Crystal & Space group & System & Functional & Remark & Result \\
\hline
AlNb$_2$Ta & P4/mmm & Mo dopant on a Ta site, 1 in 8 & OFR2 & doubtful: it includes the strain energy of another functional's geometry & energy of substitution 0.05 eV \\
CaZnPb & P63mc & (10-10) surface, 12.2 Å film & r2SCAN+SOC & - & electronic DOS in a window of about ±0.2 eV centered on the Fermi energy 0.420 states/eV per atom \\
Al$_4$IrRh & P4/mmm & Ru dopant on a Rh site, 1 in 4 & DFT (LDA) & doubtful: it includes the strain energy of another functional's geometry & energy of substitution 0.51 eV \\
wolframite-type InO$_4$V & - & Cu dopant on a vanadium site, 1 in 4 & DFT-PBEsol & - & calculated largest gap near E$_F$ 1.171 eV; calculated occupied-unoccupied gap 0.247 eV \\
Mn$_2$Ni$_3$Si & P6$_3$/mmc & In dopant on a Si site, 1 in 6 & DFT-HSE06 & - & energy of substitution 2.01 eV \\
Mg4Sc3TiRh4Pt4 & P-42m & - & DFT-PBEsol & - & volume 15.6 Å³ per atom \\
F$_6$GaNb & P312 & neutral F vacancy, 24-atom cell & DFT (LDA) & - & cell spin magnetic moment 1 Bohr magnetons; maximum atom-resolved spin moment 0.762 Bohr magnetons \\
CoSn$_8$(10$\bar{1}$0) & P$\bar{6}$2m & 20.8 Å film & vdW-DF3-opt1 & - & electronic DOS in a window of about ±0.2 eV centered on the Fermi energy 0.551 states/eV per atom \\
CuMgPtSc & F$\bar{4}$3m & Pd dopant on a Pt site, 1 in 8 & DFT-PBEsol & - & electronic DOS in a window of about ±0.4 eV centered on the Fermi energy 0.570 states/eV per atom \\
Co$_2$La(11$\bar{2}$0) & P6/mmm & 5.8 Å film & DFT-PBEsol & - & magnetic moment per atom 0.76 μ_B/atom \\
Au$_2$F$_8$Sb & C2/m & two-dimensional crystal, 1 layer & HSE06+D3(BJ) & doubtful: it includes the strain energy of another functional's geometry & formation enthalpy -1.40 eV/atom \\
Pd$_4$Si$_2$Sr(001) & P4$_2$/mnm & 7.5 Å film & HSE12s & - & calculated energy gap 0.00 eV \\
Cu$_4$Pd$_5$W(110) & P4/mmm & 5.9 Å film & DFT-PBEsol & doubtful & electronic DOS in a window of about ±0.2 eV centered on the Fermi energy 0.720 states/eV per atom \\
HfMoSb & I4/mmm & Re dopant on a Mo site, 25% Re & DFT-r2SCAN & - & electronic DOS in a window of about ±0.4 eV centered on the Fermi energy 0.426 states/eV per atom \\
Al$_3$Sc$_5$ & I4/mmm & - & DFT-PBEsol & without LO-TO splitting & maximum zone-center phonon frequency (no LO-TO splitting) 294 cm^-1 \\
Ba$_3$S$_5$Si & P$\bar{4}$3m & - & TASK & - & m$_e$* 0.62 m_0 \\
B$_2$Ru & Pmmn & - & AM05 & - & electronic DOS in a window of about ±0.4 eV centered on the Fermi energy 0.256 states/eV per atom \\
AsGa$_3$NP(010) & Imm2 & 3.7 Å film & DFT-PBEsol & - & electron affinity 4.21 eV \\
C$_3$N$_3$P$_2$Ti$_8$ & P$\bar{3}$m1 & - & DFT-HSE06 & - & incompressibility 248 GPa \\
pyrite-type MgSe$_2$ & - & Br dopant on a Se site, 1 in 16 & DFT-r2SCAN & - & lattice constant a 6.485 Å; average bond length at the dopant site (4 nearest neighbors) 2.772 Å; ΔV/V (per-atom volumes) 0.972 % \\
As$_2$Ca$_2$Ra(10$\bar{1}$1) & P$\bar{3}$m1 & 11.2 Å film & HISS+SOC & - & calculated energy gap 2.00 eV \\
SnGe2N4 & I-42d & neutral N vacancy, 28-atom cell & DD-PBE0 & - & calculated largest gap near E$_F$ 0.849 eV; calculated occupied-unoccupied gap 0.829 eV; cell spin magnetic moment 1 Bohr magnetons; maximum atom-resolved spin moment 0.093 Bohr magnetons \\
RuTi$_4$(11$\bar{2}$0) & R$\bar{3}$m & 8.8 Å film & TM & doubtful: it includes the strain energy of another functional's geometry & surface energy per unit area 2.44 J/m2 \\
AgPdSr$_2$ & Fm$\bar{3}$m & - & DFT-PBEsol & - & lowest zone-center optical phonon frequency (negative if imaginary) 53.89 cm^-1 \\